Simulation summary

ScZr$_2$Au$_6$ [C2/m, #12], (010) facet, 15.3 Å thick film by HSE06 hybrid DFT -> DOS near E$_F$ (about ±0.2 eV) 0.332 states/eV per atom
FeNiCu$_2$ [P4mm, #99] by r2SCAN meta-GGA -> DOS near E$_F$ (about ±0.2 eV) 0.535 states/eV per atom, average electron speed at the Fermi level 4.960 10⁵ m/s, spin polarization near the Fermi level -49.98 %, largest local spin magnetic moment μ$_{spin}$ 2.934 μB
NbVB [I4/mmm, #139], (001) facet, 19.5 Å thick film by GGA-PBEsol -> DOS near E$_F$ (about ±0.2 eV) 0.700 states/eV per atom
MgAgBi [F-43m, #216], (110) facet, 21.1 Å thick film by DFT-LDA -> DOS near E$_F$ (about ±0.2 eV) 0.217 states/eV per atom
VPd$_6$Cu$_5$ [Cmmm, #65], (010) facet, 17.5 Å thick film by HSE06 hybrid DFT -> DOS near E$_F$ (about ±0.2 eV) 0.359 states/eV per atom
Ti2CF2 [P-3m1], sheet, 1 layer by DFT-LDA -> DOS near E$_F$ (about ±0.2 eV) 0.364 states/eV per atom
VCoGe [Pnma, #62], (100) facet, 11.9 Å thick film by GGA-PBEsol -> DOS near E$_F$ (about ±0.2 eV) 0.744 states/eV per atom
LaNiO$_3$ [C2/c, #15] by r2SCAN meta-GGA (remark: doubtful) -> DOS near E$_F$ (about ±0.2 eV) 0.115 states/eV per atom, spin polarization near the Fermi level 99.99 %, largest local spin magnetic moment μ$_{spin}$ 1.008 μB